Formula  Symmetry  System  Method  Remark  Result
water attack on cluster-modeled GeO$_2$ (Ge(OH)$_3$-OGe(OH)$_3$) with Ge-O bond rupture in aqueous solution  -  associative reaction in pure water with 6 more waters included explicitly  r2SCAN-D4/SMD//B3LYP-D4  this method missed its lab check; in ωB97M-V/SMD it lies below a neighboring minimum, so is no barrier from that side  Gibbs free energy of the second transition state (H transfer) relative to the separated reactants at 25 °C 8.1 kJ mol⁻¹; Gibbs free energy change at 25 °C from the isolated reactants to the third transition state (transfer of hydrogen) 11.2 kJ mol⁻¹
amorphous In-Ga-Zn oxide (In:Ga:Zn = 1:3:6)  -  Zn atom (bonded to 3 O at 1.84 to 1.90 Å), defect-free, quenched sample 7  DFT-r2SCAN  such values missed their lab check; a learned potential made the glass  zinc-67 quadrupolar coupling C_Q 60.0 MHz; quadrupolar asymmetry parameter η$_Q$ 0.19
In-Ga-Zn oxide (amorphous, 5:1:6 metal atomic ratio)  -  metal atom (of those within 4 Å) whose 1s level changes most at an O vacancy (charge +2)  LAK ΔSCF on r2SCAN geometries  not checked against measurements; a learned potential made the glass; without the cell's charged background, about 0.2 eV higher per unit of positive charge; some sites include a lasting rearrangement of the glass  Zn 2p BE shift vs. the defect-free film's Zn mean (average of 14 Zn sites) 0.53 eV; lower end of the range of Zn 2p binding-energy shifts ΔE$_b$ at 14 Zn sites (zero at the Zn mean of the film without defects) -0.33 eV; highest zinc 2p binding-energy shift among the 14 sites occupied by zinc, with that element's mean in the defect-free film taken as zero 0.98 eV; site-averaged Zn 2p CLS in 3-fold oxygen coordination (5 sites, site BE minus mean Zn BE in the defect-free film) 0.86 eV; site-averaged Zn 2p CLS in 4-fold oxygen coordination (8 sites, site BE minus mean Zn BE in the defect-free film) 0.34 eV
Si$_{28}$B$_6$P$_4$O$_{75}$ model of BPSG with three B and two P for every 14 Si  -  reaction Si-O + H2S → Si-SH + H-O of one molecule with one Si-O bond, single typical site: bond length 1.61 Å, Si under attack with 4 O neighbors, departing O with 2 Si neighbors and a bond angle of 150°  r2SCAN+rVV10  this method missed its lab check on reaction energies; the glass is a bond-switching model  reaction free energy (25 °C, 1 bar of each gas) 1.96 eV; reaction free energy (400 °C, 1 bar of each gas) 2.58 eV; reaction free energy (900 °C, 1 bar of each gas) 3.35 eV
Ru(0001), with a full layer of H in fcc hollows  -  surface Ru atom (bonded to 4 H and 9 Ru, and to Al of the adsorbate; 0.2 Å above the adsorbate-free surface's top heavy atom; one of 2 alike) beside intact adsorbed AlH3(NMe3), coverage 0.99 per nm²  r2SCAN on r2SCAN+rVV10 geometries  -  net Bader charge of the ruthenium atom in the ground state 0.02 e; Bader atomic charge q(Ru) in the core-hole final state, hole charge counted -0.25 e
CH$_3$C(CH)CH$_3$/D0_23-ZrAl$_3$(110) (Al-terminated)  -  -  RPBE//rev-vdW-DF2  the same calculation in rev-vdW-DF2 missed its lab check  ΔE$_f$ [CH$_4$(g)/H$_2$(g) reference] 3.79 eV
pristine Al(111)  -  surface Al atom (bonded to 9 Al, and to O of the adsorbate; 0.1 Å above the adsorbate-free surface's top heavy atom; one of 2 alike) beside reacted CO2 (split into O (on Al) and CO (on Al)), θ = 0.91 nm⁻²  RPBE ΔSCF on r2SCAN+rVV10 geometries  its lab check passed, but had no case like this; other products may be lower  Al 2p3/2 binding energy (referenced to the Fermi level, calibrated to one measured line) 73.11 eV; ΔE$_B$(Al 2p3/2) relative to the substrate line 0.46 eV
reaction Al(iPr-amd)(CH3)2* → Al(CH3)2* + iPr-amd* on Co(0001)  -  iPr-amd: N,N'-diisopropylacetamidinate  harmonic transition-state theory on RPBE//rev-vdW-DF2  the barrier may be far too high, as the path may not begin at the reactant's lowest pose; only an estimate, as no saddle converged; the reactant is unbound in this method, so this means little  base-10 logarithm of the forward reaction rate constant in s⁻¹ at 200 °C -20.1; base-10 logarithm of the forward reaction rate constant in s⁻¹ at 300 °C -14.9; base-10 logarithm of the forward reaction rate constant in s⁻¹ at 400 °C -11.2
rearranged surface-fluorinated m-HfO$_2$($\bar{1}$11) slab bearing F, with HF adsorbed at an areal density of 6.1 nm⁻²  -  periodic surface cell, 1.31 nm² in area  RPBE//r2SCAN+rVV10  a rebuilt layer, which a real surface needn't reach  shift of the vacuum level from the unmodified surface, relative to the potential deep in the slab -1.45 eV
amorphous indium zinc oxide with an atomic In:Zn ratio of 1:2  -  In atom (bonded to 6 O; 2.60 Å from the defect) at an O vacancy holding two H (charge +2; as one H on metal and a hydroxyl; the missing O was bonded to 2 In and 2 Zn; nearest metals In at 2.1 Å, Zn at 2.1 Å, Zn at 2.4 Å, In at 2.8 Å and Zn at 3.0 Å)  DFT-r2SCAN  not checked against measurements; a learned potential made the glass; without the cell's charged background, about 0.2 eV higher per unit of positive charge; with the core hole its sign may differ  initial-state In 1s core-level binding energy shift relative to the In average in the defect-free film -0.01 eV; initial-state In 1s core-level shift (CLS) from the same atom's binding energy in the pristine structure 0.05 eV
surface reaction RhCl(PF3)2(ads) → RhCl(PF3)(ads) + PF3(ads) on NH-covered Rh(211) (7.9 NH per nm²)  -  1.78 nm² cell  harmonic transition-state theory on r2SCAN+rVV10//rev-vdW-DF2  the same calculation in rev-vdW-DF2 missed its lab check on clean surfaces' barriers; an adsorbed state may be short-lived; it may split as it lands; the saddle has no imaginary mode on a rigid slab; the slab's lower magnetic state isn't used; may be too fast, as any rise to the separated fragments isn't counted  base-10 logarithm of the forward reaction rate constant in s⁻¹ at 200 °C 13.0; base-10 logarithm of the forward reaction rate constant in s⁻¹ at 300 °C 13.1; base-10 logarithm of the forward reaction rate constant in s⁻¹ at 400 °C 13.1
pristine Ag(111)  -  Cl atom (in Cl4Mo; bonded to Mo, and to Ag of the surface; one of 3 alike) of the adsorbed product of the step MoCl5 → MoCl4* + Cl*, θ = 0.87 nm⁻²  r2SCAN ΔSCF on r2SCAN+rVV10 geometries  not checked against measurements; may be in another magnetic state; the product may have lower forms  Cl 2p3/2 BE shift, initial-state part (adsorbate-free surface WF added, reference: Cl bonded to H in gas-phase HCl) -0.32 eV
wurtzite GaN  P63mc  As on N's site next to Li on Ga's site, charge +1, spin 1/2, about C1 symmetry, nucleus: Ga with 3 N at 1.91 to 1.94 Å and 1 As at 2.46 Å, 2.46 Å from the atom with the most spin  DFT-HSE06  a lower, rearranged state exists  ⁶⁹Ga quadrupole coupling constant 31.1 MHz; electric field gradient asymmetry parameter 0.39; ∫(ρ↑ − ρ↓) dV over the atom's Voronoi cell 0.052 electrons; net s-electron spin within the atom's projector augmented-wave sphere 0.003 electrons; p contribution to the site's PAW-sphere spin magnetisation 0.022 electrons; atomic d spin population ρ$_d$ (PAW sphere) 0.008 electrons
Pt(CO)* → Pt* + CO* (PtSi(011), b < a < c, Si-terminated, precovered with 15.8 Si nm⁻²)  -  slab area 1.58 × 10⁻¹⁴ cm² per cell  optB88-vdW//rev-vdW-DF2  the same calculation in rev-vdW-DF2 missed its lab check on clean surfaces' barriers; the surface itself rearranges; the search may have missed a lower arrangement of the layer  forward activation barrier from the adsorbed reactant 1.45 eV; reverse activation barrier from the separately adsorbed products 0.95 eV
the reaction Ru(chd)(CO)3* → Ru(cyclo[CH2CHCHCHCHCH])(CO)3* + H* on Al-terminated RuAl(100) precovered with 1.2 chd per nm²  -  1.61 nm² cell, chd: 1,3-cyclohexadiene  harmonic transition-state theory on optB88-vdW//rev-vdW-DF2  the same calculation in rev-vdW-DF2 missed its lab check on clean surfaces' barriers; any barrier to entering the layer is left out; may be too fast, as any rise to the separated fragments isn't counted  log10 of the reactive sticking coefficient at 300 °C, neglecting site blocking by the layer -1.0
GaInTe$_3$ quintuple layer of α-In$_2$Se$_3$ type (Te-In-Te-Ga-Te from the top)  -  relaxed starting from the polar arrangement, bottom metal 4-fold, top metal 6-fold coordinated  HSE06 on r2SCAN+rVV10 geometries  not checked against measurements  VBM energy at 0.27 of the Γ→M path referenced to the vacuum level above -5.786 eV; conduction band minimum at Γ relative to the top vacuum level -4.997 eV
single Al adatom on bare C54-TiSi2(001)  -  adsorbed without reacting with the surface  RPBE  the same calculation in r2SCAN+rVV10 missed its lab check; rests on an intact structure that is metastable against reacting with the surface; the thin slab distorts; the surface is metastable, as it has a lower form  atomic binding energy to the surface, referenced to the atom in vacuum (positive if bound) 2.75 eV
β-Si$_3$N$_4$(0001) surface with 6.0 NH$_2$ and 6.0 NH groups per nm²  -  N atom (in C4H13N2Si; bonded to 2 C and Si) of the adsorbed product of the step N-SiH2(NEt2)* + NH2 → N-SiH(NH2)(NEt2)* + H (earlier: SiH2(NEt2)2 binds at N-H and loses NEt2 as HNEt2), θ = 0.67 nm⁻²  HSE06 ΔSCF on r2SCAN+rVV10 geometries  not checked against measurements; the product may have lower forms  N 1s core-level BE shift referenced to N bonded to 2 C and Si in the isolated BDEAS precursor -1.05 eV
amorphous In-Zn oxide (In:Zn = 1:5)  -  In atom (bonded to 5 O; 3.68 Å from the defect) at an O vacancy holding one H (charge +1; as H on metal; the missing O was bonded to 4 Zn; nearest metals Zn at 1.9 Å, Zn at 2.0 Å, Zn at 2.1 Å, Zn at 3.1 Å and Zn at 3.1 Å)  HSE06 on r2SCAN geometries  such values missed their lab check, which had only other elements; a learned potential made the glass  ¹¹⁵In NQCC (C_Q) -202 MHz
splitting of chemisorbed HCN into adsorbed CN and a hydrogen adatom on Al-terminated Ni$_2$Al$_3$(10$\bar{1}$1)  -  -  harmonic transition-state theory on rev-vdW-DF2  this method missed its lab check on barriers  base-10 logarithm of the forward reaction rate constant in s⁻¹ at 200 °C -0.1; base-10 logarithm of the forward reaction rate constant in s⁻¹ at 300 °C 2.3; base-10 logarithm of the forward reaction rate constant in s⁻¹ at 400 °C 4.0; log10 k$_b$ (s⁻¹ per site, unit coverages) at 300 °C 5.3; log10 of the reactive sticking coefficient at 300 °C 0.0
gaseous SnH3(OH)  -  name: trihydrido(hydroxo)tin  binary-encounter-Bethe (BEB) theory on G0W0 levels//ωB97X-D3(BJ)  not checked against measurements  electron-impact ionization rate constant (Maxwellian EEDF, T$_e$ = 2 eV) 1.3e-16 m³/s; electron-impact ionization rate constant (Maxwellian EEDF, T$_e$ = 3 eV) 1.3e-15 m³/s; electron-impact ionization rate constant (Maxwellian EEDF, T$_e$ = 5 eV) 9.2e-15 m³/s; electron-impact ionization rate constant (Maxwellian EEDF, T$_e$ = 10 eV) 4.9e-14 m³/s
AlN(0001) with 3/4 ML of F (1 ML = one per top-layer Al atom)  -  C atom (bonded to 3 H and N; C-N 1.49 Å) of intact adsorbed HNMe2, θ = 1.00 nm⁻²  r2SCAN ΔSCF on r2SCAN+rVV10 geometries  its lab check passed, but had no case like this; the slab has an unscreened polarization field; the slab's own field lowers the top's lines by roughly 0.55 eV against the substrate's; a bond of the surface opens  C 1s binding energy (referenced to the vacuum level of the adsorbate-free surface, calibrated to one measured line) 291.70 eV
H-passivated Si(100)-2×1 surface made up of H–Si–Si–H dimers  -  band of the antisymmetric C-H stretch of CH3 bonded to C (the lower in wavenumber of 2 such; 4 modes per cell) at the reacting site after the step Si-H* + Ir(acac)3 → Si-Ir(acac)2* + Hacac, computational cell 1.2 nm² in area  DFT-PBEsol  not checked against measurements; the product may have lower forms  I$_{IR}$ per cell (E ⊥ surface) 4.9 km/mol
α-quartz silicon dioxide  -  Al–Sn complex ($\mathrm{Al_{Si}}$–$\mathrm{Sn_{Si}}$), N↑ − N↓ equivalent to 0 μB at q = -1 and 1 μB at q = -2  DD-r2SCAN  the same atoms are lower as another defect; the pair isn't bound at some charges  trap level E$_t$ − E$_v$ (-1/-2) 9.16 eV; trap depth E$_c$ − E$_t$ (-1/-2) 1.42 eV
interstitial H near the interface of amorphous Al2O3 on ZnO(11-20)  -  depth of 1.9 Å in amorphous Al$_2$O$_3$ from interface 1, 1 O neighbor(s) in charge state +1, 1 Al neighbor(s) in charge state -1  TASK  one site in one model; one charge is only metastable; the same calculation in HSE06 missed its lab check  thermodynamic charge transition level ε(+1/0) referenced to the ZnO valence band maximum 4.66 eV; thermodynamic charge transition level ε(+1/-1) referenced to the ZnO valence band maximum 2.64 eV
In-Ga-Zn oxide (amorphous, 4:1:1 metal atomic ratio)  -  O atom (bonded to 4 In; 3.19 Å from the defect) at an O vacancy holding one H (charge +1; as H on metal; the missing O was bonded to 2 In, 1 Ga and 1 Zn; nearest metals Ga at 1.9 Å, In at 2.3 Å, Zn at 2.5 Å, In at 2.7 Å and In at 3.9 Å)  DFT-r2SCAN  not checked against measurements; a learned potential made the glass; without the cell's charged background, about 0.2 eV higher per unit of positive charge; with the core hole its sign may differ  initial-state O 1s core-level binding energy shift relative to the O average in the defect-free film 0.50 eV; initial-state O 1s core-level shift (CLS) from the same atom's binding energy in the pristine structure 0.13 eV
the reaction Nb(CH3)3Cl2* → Nb(CH3)3Cl* + Cl* on Si-terminated NbSi2(10-12) precovered with 13.7 Si per nm²  -  1.53 nm² cell  harmonic transition-state theory on optB88-vdW//rev-vdW-DF2  the same calculation in rev-vdW-DF2 missed its lab check on clean surfaces' barriers; the layer has a lower arrangement that the search missed; the barrier may be too high, as the path starts above the reactants' lowest state; may be too fast, as any rise to the separated fragments isn't counted  log10 of the reactive sticking coefficient at 300 °C -5.5
diamond (carbon)  -  B–H complex ($\mathrm{B_{C}}$–$\mathrm{H_{i}}$), N↑ − N↓ equivalent to 1 μB at q = -1 and 0 μB at q = -2  DFT-HSE06  the pair isn't bound at some charges; such energies were too low in their lab check  vertical emission energy for radiative electron capture at charge state -1 0.11 eV; vertical photoionisation energy for electron release from charge state -2 0.43 eV; E$_{em}$^vert (h⁺ capture, initial q = -2) 4.87 eV; optical ionization energy (vertical) for hole detrapping from charge -1 5.19 eV
reaction Al(CH3)* → Al* + CH3* on Al/Ir-terminated IrAl(110) precovered with 9.8 Al per nm²  -  slab area 1.02 × 10⁻¹⁴ cm² per cell  r2SCAN+rVV10//rev-vdW-DF2  the same calculation in rev-vdW-DF2 missed its lab check on clean surfaces' barriers; the search may have missed a lower arrangement of the layer  reverse activation barrier from the separately adsorbed products 0.59 eV; TS energy shift, covered minus clean surface, gas-referenced -0.54 eV
4H-SiC  P63mc  Be on C's site, 4H polytype, charge -2, on the C site with 4 Si at 1.89 Å  DFT-r2SCAN  such values missed their lab check; metastable, as the same atoms form a lower defect; the frozen core may make Si's shifts 10 to 20% too large  initial-state chemical shift of the Si 2p binding energy with respect to the defect-free host, averaged over 3 atoms located 1.9 Å from the center of the defect -2.01 eV; defect-induced change in the 2p binding energy of one silicon atom 2.0 Å from the center of the defect (initial-state model, relative to the perfect crystal) -1.94 eV; defect-induced change in the 2p binding energy of one silicon atom 3.1 Å from the center of the defect (initial-state model, relative to the perfect crystal) -0.68 eV
amorphous gallium zinc oxide with an atomic Ga:Zn ratio of 1:2  -  Zn atom (bonded to 3 O and 1 H; to 4 O without the defect; 1.76 Å from the defect) at an O vacancy holding two H (charge 0; as two H on metals; the missing O was bonded to 1 Ga and 3 Zn; nearest metals Zn at 2.0 Å, Ga at 2.2 Å, Zn at 2.3 Å, Zn at 2.3 Å and Ga at 3.3 Å)  HSE06 on r2SCAN geometries  such values missed their lab check; a learned potential made the glass; the sign means little, as η is near 1  zinc-67 quadrupolar coupling C_Q -32.2 MHz
near-interface N_O in the SiO$_2$/Si$_3$N$_4$ system  -  at a depth of 0.3 Å in amorphous Si$_3$N$_4$ from interface 2, 2-fold coordinated by Si  DFT-HSE06  one site in one model  total spin magnetization in charge state -1 0.00 μ_B; N–Si bond length, the shortest bond of the N atom, in charge state -1 1.604 angstrom; Q(N) from IAO analysis, charge state -1 -1.25 e